Hg1 Te2 Zn1 (P6$_3$mc); Stillinger-Weber (force field); lowest optical phonon at the zone centre (negative if imaginary): 26.37 cm⁻¹
Pt2 Se7 Te1 Zr2 (P3m1), sheared by +3.6% between the [1-100] and [11-20] axes; r2SCAN+D3(BJ); mean distance to the nearest neighbour: 2.608 Å; shortest distance from Te to its first shell of neighbours: 2.606 Å; longest distance from Te to its first shell of neighbours: 2.621 Å
Ca1 O4 Sn2 Zn1 (Imm2); HSE06+D3; calculated band gap: 2.2 eV
Al1 La2 Ni4 Si3 (P-4m2); r2SCAN; volume: 16 Å³/atom
Rb2 Se5 (C2/m); RPA@r2SCAN; energy of formation: -0.7 eV/atom
Hf1 Se8 V2 Zr1 (P2/m), P = 2 GPa; r2SCAN+D3(BJ); net moment: 0.2 μB/atom
Al2 Mn1 O6 Sn1 (R3); GAM; net moment: 0.5 μB/atom
Co4 Ni5 Pt1 (Amm2), sheared by +3.6% between the [100] and [001] axes; HSE06 (remark: doubtful: the cells may be in different spin or electronic states, so their differences needn't come from the stated change); density of states within about 0.2 eV of the Fermi level: 0.220 states/eV per atom; spin polarisation near the Fermi level: -6.89 %; largest spin moment on one atom: 2.274 μB
Cu2 Mn1 O6 Te1 (R3), (0001)-plane biaxial strain: +1.5%, cell clamped out of plane; MS-PBEl; density of states within about 0.2 eV of the Fermi level: 0.619 states/eV per atom; spin polarisation near the Fermi level: -27.45 %; largest spin moment on one atom: 2.737 μB
Au3 Co3 Sn2 (Pm), +2% uniaxial deformation along [010]; HSE12s; calculated band gap: 0.0 eV
Hg2Zn5S5Se2 (R3m), -0.8% biaxial strain in the (0001) plane; PBEsol; mean electron mass: 0.09 m_e
S1 Se2 Sn1 Zn2 (Imm2); PBEsol; volume: 20 Å³/atom